| Crystal | Symmetry | lab value | Theory | Result |
|---|---|---|---|---|
| Hg8AuAg3Ti4 | I4/mmm, No. 139 | - | DFT (PBEsol) | density 12.81 g/cm³; mean nearest-neighbour (NN) spacing 2.929 Å; lattice constant a 8.582 Å; lattice constant c 8.156 Å; average distance from the Hg site to its 12 nearest neighbors 2.986 Å |
| Pd3Ge | Fm-3m, No. 225 | - | r2SCAN meta-GGA | density 10.96 g/cm³; mean nearest-neighbour (NN) spacing 2.681 Å; lattice constant a 6.192 Å; average distance from the Ge site to its 8 nearest neighbors 2.681 Å |
| C8H12N4 | P-1, No. 2 | - | r2SCAN+D3(BJ) | density 1.223 g/cm³; mean nearest-neighbour (NN) spacing 1.143 Å; shortest C–neighbor distance in the first coordination shell 1.088 Å; longest C bond length in the first coordination shell 1.531 Å |
| zinc blende mercury selenide | F-43m, No. 216 | density 8.25 g/cm³ (300 K), a = 6.084 Å (zincblende, 298 K) | r2SCAN meta-GGA | density 7.855 g/cm³; mean nearest-neighbour (NN) spacing 2.677 Å; lattice constant a 6.183 Å; shortest interatomic distance involving Hg 2.677 Å |